DFT results

- freestanding ZrO₂ membrane with (110) faces and 6 cation layers, derived from the tetragonal P42/nmc polymorph, Miller indices referred to a 3.6 × 3.6 × 5.2 Å cell, NH substituted for O, 1 per 26 Å² surface cell on each side: r2SCAN+rVV10 (remark: not checked against measurements; it may have no barrier to the lower form; only metastable) mean nearest-neighbor cation–anion distance in cation layer 1 from the surface (two-face average) 2.111 angstrom, mean nearest-neighbor cation–anion distance in cation layer 2 from the surface (two-face average) 2.157 angstrom, mean nearest-neighbor cation–anion distance in cation layer 3 from the surface (two-face average) 2.154 angstrom
- a free-standing (101) film of 5 cation layers cut from tetragonal (P42/nmc) HfO2, indexed on a 3.6 × 3.6 × 5.2 Å cell, with 1 H2O taken up on each face per 45 Å² cell: r2SCAN+rVV10 (remark: not checked against measurements) mean nearest-neighbor cation–anion distance in cation layer 1 from the surface (two-face average) 2.119 angstrom, mean nearest-neighbor cation–anion distance in cation layer 2 from the surface (two-face average) 2.143 angstrom, mean nearest-neighbor cation–anion distance in cation layer 3 from the surface (two-face average) 2.146 angstrom
- slab model of the monoclinic Hf₀.₅Zr₀.₅O₂ (111) surface (P21/c, free-standing, 5 cation layers), 3 HCl adsorbed on each side of the slab per 49 Å² cell, alternating Hf and Zr cation planes: r2SCAN+rVV10 (remark: not checked against measurements; sensitive to the arrangement of H) average nearest-neighbour bond length in cation plane 1 starting from the higher-vacuum-level face 2.172 angstrom, average nearest-neighbour bond length in cation plane 2 starting from the higher-vacuum-level face 2.131 angstrom, average nearest-neighbour bond length in cation plane 3 starting from the higher-vacuum-level face 2.134 angstrom, average nearest-neighbour bond length in cation plane 4 starting from the higher-vacuum-level face 2.134 angstrom, average nearest-neighbour bond length in cation plane 5 starting from the higher-vacuum-level face 2.193 angstrom